First-principles data

YCo5P3 in Pnma, no. 62 was studied in DFT-r2SCAN, where its mean Bader charge (Y) equals 1.71 e, its mean Bader charge (Co) equals 0.10 e and its mean Bader charge (P) equals -0.73 e. Within DFT-r2SCAN, Y4Rh3Zn in Pmmm, no. 47 is found to have a mean Bader charge (Y) of 1.58 e, a mean Bader charge (Rh) of -1.74 e and a mean Bader charge (Zn) of -1.10 e. Sr2Au6Zn3 in R-3c, no. 167 was studied in DFT-r2SCAN, where its mean Bader charge (Sr) equals 1.47 e, its mean Bader charge (Au) equals -0.70 e and its mean Bader charge (Zn) equals 0.41 e. Y2S6O21 in P-1 was studied in DFT-r2SCAN, where its mean Bader charge (Y) equals 2.44 e, its mean Bader charge (S) equals 4.03 e and its mean Bader charge (O) equals -1.38 e. Cu6ZrWS8 in F-43m, no. 216 was studied in DFT-r2SCAN, where its mean Bader charge (Cu) equals 0.49 e, its mean Bader charge (Zr) equals 1.87 e, its mean Bader charge (W) equals 1.54 e and its mean Bader charge (S) equals -0.79 e. C18H16O4 in P21 was studied in r2SCAN+rVV10, where its mean Bader charge (C) equals 0.20 e, its mean Bader charge (H) equals 0.07 e and its mean Bader charge (O) equals -1.19 e. LiNb7O12 in P21/c, no. 14 was studied in DFT-r2SCAN, where its mean Bader charge (Li) equals 0.91 e, its mean Bader charge (Nb) equals 2.02 e and its mean Bader charge (O) equals -1.25 e. Within r2SCAN+rVV10, C11H12O2 in P-1, no. 2 is found to have a mean Bader charge (C) of 0.14 e, a mean Bader charge (H) of 0.08 e and a mean Bader charge (O) of -1.24 e. SrTiRuO6 in P2 was studied in DFT-r2SCAN, where its mean Bader charge (Sr) equals 1.71 e, its mean Bader charge (Ti) equals 2.32 e, its mean Bader charge (Ru) equals 2.27 e and its mean Bader charge (O) equals -1.05 e. BaLa2Ag in P4mm, no. 99 was studied in DFT-r2SCAN, where its mean Bader charge (Ba) equals 0.88 e, its mean Bader charge (La) equals 0.25 e and its mean Bader charge (Ag) equals -1.38 e. Au4GaBi2Sb in P2/m, no. 10 was studied in DFT-r2SCAN, where its mean Bader charge (Au) equals -0.62 e, its mean Bader charge (Ga) equals 0.62 e, its mean Bader charge (Bi) equals 0.64 e and its mean Bader charge (Sb) equals 0.56 e. MnTa4Se8 in F-43m, no. 216 was studied in DFT-r2SCAN, where its mean Bader charge (Mn) equals 1.12 e, its mean Bader charge (Ta) equals 1.60 e and its mean Bader charge (Se) equals -0.94 e.